Simulation summary

At the r2SCAN level, rhombohedral Mg₂Be₂ON₂ (R3̄m, No. 166) shows a calculated band gap of 4.75 eV. According to r2SCAN+U+rVV10, triclinic MnFe₆In₄AlO₁₈ (P1, No. 1) has a calculated band gap of 1.26 eV. According to r2SCAN, rhombohedral AgHg₃Si₂OF₁₃ (R3m, No. 160) has a calculated band gap of 0.53 eV. According to r2SCAN+rVV10, monoclinic BiAl₂Se₅ (P2₁/c, No. 14) has a calculated band gap of 1.73 eV. At the r2SCAN level, orthorhombic Cr₇Ge (Pmma, No. 51) shows a calculated band gap of 0.00 eV. At the r2SCAN+U level, Fe4Mo3O15 (R3) shows a calculated band gap of 2.38 eV. According to r2SCAN, AlHfBO5 (P21/c) has a calculated band gap of 5.66 eV. According to r2SCAN, rhombohedral MgPtSn₂ (R3m, No. 160) has a calculated band gap of 0.00 eV. At the r2SCAN+U+rVV10 level, monoclinic V₂O₅ (C2/m, No. 12) shows a calculated band gap of 2.47 eV. In experiments on V2O5 (Pmmn), the band gap is 2.2 eV. At the r2SCAN level, monoclinic Ta₃WCoNi₃B₄ (Pm, No. 6) shows a calculated band gap of 0.00 eV. According to HSE06, rhombohedral LaMoN₃ (R3̄, No. 148) has a calculated band gap of 2.54 eV. According to an optimally tuned hybrid with spin-orbit coupling, needle-like SrHfSe₃ has a calculated band gap of 1.23 eV. At the r2SCAN level, NaBaP (P63/mmc) shows a calculated band gap of 1.04 eV. At the HSE06 level, tetragonal CaAgF₄ (I4/mcm, No. 140) shows a calculated band gap of 3.21 eV. At the r2SCAN+rVV10 level, rhombohedral Ti₂AsF (R3̄m, No. 166) shows a calculated band gap of 0.00 eV. At the r2SCAN level, monoclinic Sr₂AlS₃ (Cm, No. 8) shows a calculated band gap of 0.63 eV.